First-principles data

r2SCAN predicts that a gallium-on-boron substitution in zinc-blende boron arsenide has a shortest Ga–As bond length, q = 0 of 2.27 angstrom and an off-center displacement of Ga (charge state 0) of 0.02 angstrom.